DFT results

crystal & symmetry & case & functional & remark & result \\
\hline
bare TiN(100) versus amorphous Si3N4 with 4.3 NH2 and 4.3 NH per nm² & - & initial uptake of MoF6 after the inhibitor butanethiol (100 Pa; a full layer wherever it stays), precursor at 10 Pa & transition-state theory on optB88-vdW//r²SCAN+rVV10 (no better than guessing on published processes) & r2SCAN+rVV10 missed its lab check on sticking probabilities; first steps on ideal surfaces, not a film's selectivity; one patch of a glass that a learned potential made; the slab has a lower form; this approach missed its lab check on selectivity; uptake on TiN(100) is rough & log₁₀(r(TiN(100))/r(Si3N4)), T = 250 °C -13.3; log₁₀(r(TiN(100))/r(Si3N4)), T = 400 °C -9.8 \\
hydroxylated ZrO2 (monoclinic) (-111), 4.5 bridging OH/nm^2 & - & reaction O-H* + GaMe3 → O-GaMe2* + CH4 (first ligand exchange), cell cross-section 1.33 nm² parallel to the surface & transition-state theory on r²SCAN+rVV10 & this method missed its lab check on barriers & log10(rate/s⁻¹) per free site from the gas at 1 Torr, 300 °C 2.5; log10(rate/s⁻¹) per free site from the gas at 1 Torr, 400 °C 1.9; log10(k/s⁻¹) from the adsorbed state at 100 °C 0.8; log10(k/s⁻¹) from the adsorbed state at 200 °C 3.2; log10(k/s⁻¹) from the adsorbed state at 300 °C 4.9; log10(k/s⁻¹) from the adsorbed state at 400 °C 6.0 \\
amorphous Al2O3/amorphous SiO2 heterostructure & - & mean line of the regular Al atoms inside the amorphous Al2O3 in a stack & PBEsol ΔSCF on HSE06 geometries & one small model of the interface & Al 2p core-level binding energy referenced to the a-Al2O3 VBM (calibrated against one experimental line) 73.17 eV \\
4H-silicon carbide & - & (P_Si–N_C) defect complex, 4H polytype, charge 0, on the C site with 4 Si at 1.88 to 1.90 Å and the Si site with 4 C at 1.88 to 1.89 Å, atom: C with 1 P at 1.81 Å and 3 Si at 1.88 to 1.91 Å, 1.8 Å from the defect & r²SCAN ΔSCF & such values missed their lab check & C 1s XPS chemical shift vs. the equivalent site in the defect-free crystal 0.56 eV; ΔE_B(C 1s) relative to the perfect-crystal C site average 0.54 eV; C 1s initial-state CLS vs. the equivalent site in defect-free bulk 0.67 eV; final-state contribution to the C 1s core-level shift relative to the same site in the perfect crystal -0.11 eV \\
MgHg & Pm-3m & structure optimized with r2SCAN & PBEsol + Boltzmann transport with a constant mean free path & the same calculation in r2SCAN missed its lab check; the mean Hall coefficient's sign depends on the scattering that is assumed & ordinary Hall coefficient for ω_cτ ≪ 1 at 295 K (R_H < 0 for electrons) -0.270 ×10⁻¹⁰ m³/C \\
Ru(cyclo-CCHCHCHCH)(C2H5)(CO)2* → Ru(C2H5)(CO)2* + cyclo-CCHCHCHCH* on Ru(0001) & - & - & harmonic transition-state theory on RPBE//rev-vdW-DF2 & a ligand is bound by another atom than usual & 200 °C forward rate constant, log10(k/s⁻¹) 1.2; 300 °C forward rate constant, log10(k/s⁻¹) 3.3; 400 °C forward rate constant, log10(k/s⁻¹) 4.7 \\
Cu self-adatom on Cu(111) with 25 at.% Zn in the outermost layer & - & - & GGA-PBEsol & the same calculation in r2SCAN+rVV10 missed its lab check on metal adatoms; the added element's arrangement is assumed & adsorption energy referenced to the isolated gas-phase atom (negative if bound) -3.068 eV \\
gas-phase protolysis Pt(CH3)2(cod) + HCOOH → Pt(HCOO)(CH3)(cod) + CH4 & - & cod: 1,5-cyclooctadiene & r²SCAN-D4//ωB97X-D3(BJ) & the same calculation in ωB97M-V missed its lab check on transition metals' reaction enthalpies & ΔH_rxn at 298 K -74.9 kJ mol⁻¹ \\
interstitial H in amorphous In-Ga oxide (In:Ga = 3:1) & - & Fermi level at the conduction band minimum, against ½H2 & DD-PBE0 & a learned potential made the glass; not checked against measurements & std. dev. of formation energy over sites, q = +1 0.19 eV \\
Hf on Mo's site beside a vacancy of S in free-standing monolayer 2H-MoS2 & - & - & r²SCAN+rVV10 & such values missed their lab check & transition level ε(+/0) measured from the VBM -0.21 eV; transition level ε(+/0) measured down from the CBM 1.97 eV; (+1/0) charge transition level relative to the vacuum level -6.37 eV; transition level ε(0/-) measured from the VBM 0.73 eV; transition level ε(0/-) measured down from the CBM 1.04 eV; (0/-1) charge transition level relative to the vacuum level -5.43 eV \\
unsupported (101) nanosheet comprising 6 cationic layers of t-HfO2 (P42/nmc) & - & indexed on a 3.6 × 3.6 × 5.2 Å cell, bare, doped with 1 Ta for Hf and 1 N for O per 45 Å² cell, dopants in the middle layers & r²SCAN+rVV10 & not checked against measurements; the doped film is only metastable; the k-mesh can miss a band edge & ionization energy of the surface with the higher vacuum level 7.14 eV; surface ionization potential on the side where the vacuum level lies lower 7.11 eV; electron affinity (E_vac − E_C), higher-E_vac face 2.93 eV; electron affinity (EA) on the lower-vacuum-level side 2.89 eV; theoretical band-gap energy (counting any surface states) 4.2 eV \\
nickel monosilicide & Pnma & W dissolved, chemical potentials bounded by the elemental phases or spontaneous vacancy formation, competing compounds not considered & optB86b-vdW on r²SCAN geometries & not checked against measurements & Ni-rich equilibrium activation enthalpy of interstitial diffusion, with its most stable site as the zero of energy 3.62 eV; Si-rich equilibrium activation enthalpy of interstitial diffusion, with its most stable site as the zero of energy 4.60 eV \\
amorphous In-Zn mixed oxide with a molar In-to-Zn ratio of 1:1 & - & O atom (neighbours In at 2.10 Å (which has 6 O), In at 2.18 Å (5 O), In at 2.20 Å (6 O), In at 2.22 Å (6 O)), pristine, quenched model 1 & r²SCAN ΔSCF & not checked against measurements; a learned potential made the glass & O 1s chemical shift in binding energy, referenced to the average of all O sites in the defect-free film -0.07 eV \\
O-vacancy defect with NH added, near the a-SiO2/a-InGaZnO4 heterointerface & - & 1.3 Å into the a-InGaZnO4 from interface 1 & HISS & one site in one model; includes a wider rearrangement of the stack; not checked against measurements & E_b (positive if bound) relative to an isolated NH radical at fixed charge +1 3.93 eV \\
gaseous (1,5-cyclooctadiene)dimethylplatinum (PtMe2(cod)) & - & C atom (bonded to 2 H and 2 C; one of 4 alike), isolated molecule & r²SCAN on r²SCAN+rVV10 geometries & - & initial-state Bader charge of C (no core hole) 0.03 e; net Bader charge of the core-ionized carbon atom, core-hole charge included -1.04 e \\
amorphous multicomponent oxide with In, Ga and Zn cations in a mole ratio of 3:1:2 & - & Ga atom (bonded to 4 O at 1.84 to 1.91 Å), pristine, quenched model 2 & LAK on r²SCAN geometries & such values missed their lab check; a learned potential made the glass & ⁷¹Ga quadrupole coupling C_Q (eQV_zz/h) 28.4 MHz \\
borosilicate glass (BSG) with 4 B atoms per 15 Si atoms (Si30B8O72 cell) & - & reaction B-O + NH3 → B-NH2 + H-O of one molecule with one B-O bond, in the pre-reaction complex at a representative 1.36 Å B–O bond, attacked B coordinated by 3 O, leaving O by 1 B and 1 Si at 143° to the bond & r²SCAN+rVV10 & the glass is a bond-switching model & distance between the attacked B and the leaving O 1.43 Å; r(B_attacked–N_molecule) 1.65 Å; r(N_mol···H_transferred) 1.02 Å; distance d(O–H) between the leaving and transferred atoms 2.56 Å \\
an O vacancy near the interface of amorphous HfO2 on amorphous InGa3Zn2O8 & - & 2.0 Å into the amorphous HfO2 from interface 1, total charge 0, reaction: the O vacancy + H2 → 2 H on its cations & r²SCAN & one path at one site in one model; only H's modes are counted, with one too many at the saddle; not checked against measurements & ZPE(TS) − ZPE(initial state), H isotope -0.129 eV; ZPE(TS) − ZPE(initial state), D isotope -0.091 eV; change in reverse barrier height due to zero-point energy, H case -0.095 eV; zero-point energy correction to the reverse barrier for deuterium -0.067 eV; ZPE correction to the reaction energy (H) -0.034 eV; ΔE_ZPE (reaction, D) -0.024 eV \\
NH2/NH-terminated amorphous Si3N4 (4.3 NH2/nm², 4.3 NH/nm²) & - & ZrCl4 adsorbed, cell footprint 1.16 nm² & transition-state theory on optB88-vdW//r²SCAN+rVV10 & not checked against measurements; one patch of a glass that a learned potential made; the slab has a lower form & Arrhenius activation energy for molecular desorption (250 °C) 1.93 eV; 150 °C rate constant for desorption as the intact molecule, as log10(k/s⁻¹) -5.2; 250 °C rate constant for desorption as the intact molecule, as log10(k/s⁻¹) -0.8; 350 °C rate constant for desorption as the intact molecule, as log10(k/s⁻¹) 2.2; 450 °C rate constant for desorption as the intact molecule, as log10(k/s⁻¹) 4.3 \\
zirconium-doped wurtzite AlN (6.25% of the cation sites) with 2.08% compensating cation vacancies & - & σ = 0, Al44Zr3N48 SQS (one configuration), homogeneous P reversal, wurtzite → h-BN-like → inverted wurtzite & HSE06 on r²SCAN+rVV10 geometries & - & theoretical band-gap energy (at the transition state) 4.0 eV \\
gaseous CrOBr & - & name: bromooxochromium & B2GP-PLYP-D3(BJ)//ωB97X-D3(BJ) & not checked against measurements; spin-contaminated & vertical ionisation energy (VIE) 9.66 eV; VEA 2.06 eV; adiabatic electron affinity 2.28 eV; vertical detachment energy of the anion 2.27 eV \\
trinickel silicide & Pm-3m & Ni_i, Ni-Ni dumbbell on the Ni site, approximately along ⟨100⟩ & r²SCAN + dilute-defect thermodynamics with r²SCAN vibrations & not checked against measurements; uses lower magnetic states in which it wasn't relaxed & log10 of the equilibrium defect site fraction (per lattice site) at 400 °C, on-stoichiometry -23.6; log10 of the equilibrium defect site fraction (per lattice site) at 400 °C, 0.2 at.% Ni excess -22.5; log10 of the equilibrium defect site fraction (per lattice site) at 400 °C, 0.2 at.% Si excess -24.7 \\
tantalum nitride & P-62m & F at a vacancy trap on the N sublattice, F coordinated by 5 Ta, vacancy formation energy included, F from HF releasing H2, removed N referenced to elemental N & r²SCAN+rVV10 on rescaled r²SCAN geometries & not checked against measurements & solution energy E_sol excluding zero-point energy 5.28 eV; ZPE-corrected solution energy (ZPE from r2SCAN) 5.22 eV \\
Mg3Pt2Al & Fd-3m & structure optimized with r2SCAN & LAK & - & ρλ at constant λ 17.7 ×10⁻¹⁶ Ω m² \\